Simulation summary

crystal; symmetry; system; lab value; theory; share of the lattice thermal conductivity that is tunnelling between modes at 300 K by the Boltzmann equation in a learned potential [%]; share of the heat-carrying phonons' scattering that is by four-phonon collisions at 300 K by the Boltzmann equation in a learned potential [%]; free path beyond which half of the heat is carried at 300 K by the Boltzmann equation in a learned potential [nm]; lattice thermal conductivity along a at 300 K by the Boltzmann equation in a learned potential [W/(m K)]; lattice thermal conductivity along b at 300 K by the Boltzmann equation in a learned potential [W/(m K)]; lattice thermal conductivity along c at 300 K by the Boltzmann equation in a learned potential [W/(m K)]
ScGaO3; C2/m; temperature: 300; -; Boltzmann equation in PET-MAD, on a structure that the potential relaxed and DFT didn't; 1.59; 4.5; 51.7; 13.33; 28.71; 16.26
copper aluminum oxide; #166; temperature: 300; thermal conductivity 3.5 W/(m K) (delafossite, 298 K); Boltzmann equation in PET-MAD, on a structure that the potential relaxed and DFT didn't; 0.30; 9.4; 85.5; 51.00; 51.00; 77.26
Be1 Ge1 P1 Sb1; #9; temperature: 300, grain: 20; -; Boltzmann equation in PET-MAD, on a structure that the potential relaxed and DFT didn't; 0.14; 8.1; 478.5; 29.83; 28.99; 32.16
Sc3Al5O12; Ia-3d; temperature: 300; -; Boltzmann equation in PET-MAD, on a structure that the potential relaxed and DFT didn't; 26.16; 3.8; 49.1; 6.15; 6.15; 6.15